First-principles data

Calculations on Mg3Ir2Ag (P4/mmm) with SevenNet-l3i5 (machine-learned potential) (remark: without LO-TO splitting) yield a highest Γ-point phonon frequency of 353 cm^-1.
With HSEsol, we obtain for HfTi2AlB (P4/mmm) (remark: without LO-TO splitting) a highest Γ-point phonon frequency of 731 cm^-1.